Calculated properties

With PET-OMat-S (machine-learned potential), we obtain for TlGeI₃ [P2₁/m, no. 11] an energy of formation of -0.57 eV per atom. With DFT-PBEsol, we obtain for Nb2C [P-3m1] (+1% biaxial strain in the (0001) plane, other dimensions held) a density of states within about 0.2 eV of the Fermi level of 0.496 states/eV per atom, an energy relative to the unstrained cell of 4.800 meV/atom and a mean in-plane stress, positive in tension of 5.469 GPa.